Computed values

MACE-MPA-0+D3(BJ) (machine-learned potential) run on cinnabar-type HgSe in P3_221, (11-20) in-plane biaxial strain of +1.5% finished: energy difference ΔE with respect to the unstrained lattice = 2.184 meV per atom, avg. in-plane stress (+ = tension) = 0.867 GPa
r2SCAN+D3(BJ) run on tetragonal CdGeBi2 in I-42d finished: DOS within ~0.2 eV of EF = 0.081 states/eV per atom
PET-OMAD-S (machine-learned potential) run on trigonal Hf6CNO in P312, under uniaxial strain of -4.5% in the [1-100] direction finished: V/N = 15 Å³ per atom
r²SCAN run on trigonal Ga3P2As in P3m1, (0001) in-plane biaxial strain of -1.5% finished: V/N = 21 Å³ per atom
HSE06 run on cubic ZrCu3S4 in P-43m finished: lowest optical phonon frequency at Γ (imaginary shown as negative) = 54.89 1/cm
rVV10 run on monoclinic Sb4O2S2TeSe in Cm, +2% strain along [010], no Poisson relaxation finished: calculated VBM–CBM gap = 0.8 eV
LDA run on cubic BaAlF6 in Fm-3m finished: calculated VBM–CBM gap = 0.0 eV
PBEsol run on cubic Au7Rh in Fm-3m finished: λe-ph = 0.241, electron mean free path (EMFP) at 300 K = 12.11 nm
PBEsol run on Ca2ZnGa3Al4 in P-4m2 finished: DOS within ~0.2 eV of EF = 0.185 states/eV per atom
HSE06 run on monoclinic Zr4AuIn in P2/m finished: DOS within ~0.4 eV of EF = 0.650 states/eV per atom
HSE06 run on Ti3C2 in R-3c finished: V/N = 12 Å³ per atom
HSE12s run on Heusler ScCu2In, (001) in-plane biaxial strain of +2% finished: DOS within ~0.2 eV of EF = 0.289 states/eV per atom, mean Fermi velocity ⟨vF⟩ = 7.275 10⁵ m/s, energy difference ΔE with respect to the unstrained lattice = 4.390 meV per atom, avg. in-plane stress (+ = tension) = 2.168 GPa